Simulation summary

| Crystal | Space group | System | Theory | Remark | Result |
|---|---|---|---|---|---|
| Ti4CuAl3 | R3m | (11-20) surface, 4.3 Å film | PBEsol | - | work function 3.87 eV |
| In7Mg2(0001) slab | P-31m | 7.3 Å film | BEEF-vdW | doubtful: the k-mesh, or the interpolation on it, may be too coarse | density of states within about 0.2 eV of the Fermi level 0.542 states/eV per atom |
| VWSn | I4/mmm | (110) surface, 4.5 Å film | r²SCAN | doubtful | work function 4.70 eV |
| La3AlO6 | Cmc21 | P substituting for O (site 3 of 4), 1 in 24 | r²SCAN+rVV10 | - | substitution energy 6.72 eV |